[RPBE//rev-vdW-DF2] MoSi2(110) surface step CH3CHCH(a) → CH3CCH(a) + H(a) (tetragonal phase, Mo/Si-terminated): activation barrier relative to the adsorbed reactant = 0.40 eV
[r²SCAN+rVV10//rev-vdW-DF2] cleavage of the Al–CH3CH(CH2)CH3 bond in Al(CH3CH(CH2)CH3)(acac)* to form Al(acac)* and CH3CH(CH2)CH3* on Al/Ni-terminated NiAl(110), acac: acetylacetonate (remark: the same calculation in rev-vdW-DF2 missed its lab check): activation barrier relative to the adsorbed reactant = 0.92 eV
[RPBE//rev-vdW-DF2] the reaction Ti(N(CH3)2)* → Ti(CH3NCH2)* + H* on Si-terminated C49-TiSi2(021) (axes a < c < b) (remark: the barrier may be too low, as DFT didn't follow the whole path): activation barrier relative to the adsorbed reactant = 1.19 eV
[optB88-vdW//rev-vdW-DF2] cleavage of adsorbed COH into OH* and C* at the PtSi(011) surface terminated by Si atoms (Miller indices for b < a < c) (remark: the same calculation in rev-vdW-DF2 missed its lab check; the surface itself rearranges): activation barrier relative to the adsorbed reactant = 1.48 eV
[RPBE//rev-vdW-DF2] reaction Mo(CH2CHCH2)Cp(CO)2* → Mo(cyclo[CCHCHCHCH])(CH2CHCH2)(CO)2* + H* on Mo(110) precovered with 1.7 (Cp) per nm², 1.75 nm² cell (remark: an adsorbed state may be short-lived): activation barrier relative to the adsorbed reactant = 1.71 eV
[r²SCAN+rVV10//rev-vdW-DF2] the reaction NH2NH* → NH2N* + H* on Ru(10-15) (remark: the same calculation in rev-vdW-DF2 missed its lab check): activation barrier relative to the adsorbed reactant = 1.27 eV
[r²SCAN+rVV10//rev-vdW-DF2] reaction Rh(CH3C(O)CHC(CH2)O)(acac)* → Rh(acac)* + CH3C(O)CHC(CH2)O* on Rh(111) precovered with 2.5 I per nm², 1.57 nm² cell, acac: acetylacetonate (remark: the same calculation in rev-vdW-DF2 missed its lab check on clean surfaces' barriers; DFT didn't follow the whole path; the slab's lower magnetic state isn't used): activation barrier relative to the adsorbed reactant = 1.55 eV, reverse Ea relative to isolated adsorbed products = 0.97 eV
[RPBE//rev-vdW-DF2] reaction Ir(C2H4)2(acac)* → Ir(C2H4)(acac)* + C2H4* on Ir(111), acac: acetylacetonate (remark: it probably has a faster way to split; DFT didn't follow the whole path; the reactant is unbound in this method, so this means little): activation barrier relative to the adsorbed reactant = 0.54 eV
[r²SCAN+rVV10//rev-vdW-DF2] surface reaction CoHCl_ads → CoCl_ads + H_ads on CoAl(110), Al/Co termination (remark: the same calculation in rev-vdW-DF2 missed its lab check; the energy of spin polarization is rev-vdW-DF2's; the program warned about an electronic state; may be too high, as its change with spin is borrowed; the slab's lower magnetic state isn't used): activation barrier relative to the adsorbed reactant = 0.05 eV
[RPBE//rev-vdW-DF2] surface step SiClOC(CH3)(CHC(CH3)(O))* → SiOC(CH3)(CHC(CH3)(O))* + Cl* on the Co/Si-terminated CoSi(100) surface (remark: a lower path, on which other bonds change too, may exist): activation barrier relative to the adsorbed reactant = 0.52 eV
[RPBE//rev-vdW-DF2] the reaction Mo(NH3)F6* → Mo(NH2)(HF)F5* on Mo/N-terminated β-Mo2N(001) (remark: the program warned about an electronic state; only an estimate, as no saddle converged): activation barrier relative to the adsorbed reactant = 1.66 eV
[r²SCAN+rVV10//rev-vdW-DF2] reaction CuO(hfac)* → Cu(hfac)* + O* on Cu(111), hfac: hexafluoroacetylacetonate (remark: the same calculation in rev-vdW-DF2 missed its lab check): activation barrier relative to the adsorbed reactant = 0.49 eV
[optB88-vdW//rev-vdW-DF2] P2* cracking to 2 atomic P* on a NiSi(111) slab with an Ni/Si mixed termination (remark: the same calculation in rev-vdW-DF2 missed its lab check): activation barrier relative to the adsorbed reactant = 0.43 eV
[r²SCAN+rVV10//rev-vdW-DF2] Cp ligand loss from Al(CH3CH(CH2)CH3)(Cp)* to give Al(CH3CH(CH2)CH3)* and adsorbed Cp on Al/Ir-terminated IrAl(110) (remark: the same calculation in rev-vdW-DF2 missed its lab check; the saddle is mainly another motion than the bond's breaking): activation barrier relative to the adsorbed reactant = 0.79 eV
[r²SCAN+rVV10//rev-vdW-DF2] surface reaction Al(CH3)ClI_ads → Al(CH3)I_ads + Cl_ads on Al3Sc(111), Al/Sc termination (remark: the same calculation in rev-vdW-DF2 missed its lab check): activation barrier relative to the adsorbed reactant = 0.38 eV, transition-state energy relative to the gas-phase reactant = -1.77 eV
[RPBE//rev-vdW-DF2] reaction TiCpNCl3* → TiCpNCl2* + Cl* on N/Ti-terminated TiN(100): activation barrier relative to the adsorbed reactant = 0.25 eV
[rev-vdW-DF2] surface reaction CH2N_ads → HCN_ads + H_ads on HfN(100), Hf/N termination (remark: this method missed its lab check; the program warned about an electronic state): activation barrier relative to the adsorbed reactant = 0.59 eV
[rev-vdW-DF2] the reaction CH3* → CH2* + H* on Si-terminated TaSi2(10-12) (remark: this method missed its lab check): activation barrier relative to the adsorbed reactant = 0.75 eV
[r²SCAN+rVV10//rev-vdW-DF2] *SiH2Br2 → *SiH2Br + *Br over W(110) (remark: the same calculation in rev-vdW-DF2 missed its lab check; it probably has a faster way to split; further bonds break past the saddle): activation barrier relative to the adsorbed reactant = 0.24 eV, transition-state energy relative to the gas-phase reactant = -3.07 eV
[rev-vdW-DF2] surface reaction CH3CHCH_ads → CH2CHCH_ads + H_ads on CoSi2(110), Co/Si termination (remark: this method missed its lab check): activation barrier relative to the adsorbed reactant = 0.91 eV
[RPBE//rev-vdW-DF2] the reaction H2O* → OH* + H* on Sc/Si-terminated ScSi(010) (axes c < a < b): activation barrier relative to the adsorbed reactant = 0.64 eV, transition-state energy relative to the gas-phase reactant = 0.13 eV
[r²SCAN+rVV10//rev-vdW-DF2] surface reaction cyclo[CH2CH2CH2CH2CH2CH](ads) → cyclo[CH2CH2CH2CH2CHCH](ads) + H(ads) on tetragonal WSi2(112) (Si termination) (remark: the same calculation in rev-vdW-DF2 missed its lab check): activation barrier relative to the adsorbed reactant = 1.76 eV
[rev-vdW-DF2] CH3CH(CH)CH3* -> CH3CH(C)CH3* + H* on γ-TiAl(110) with Al termination (remark: this method missed its lab check): activation barrier relative to the adsorbed reactant = 0.39 eV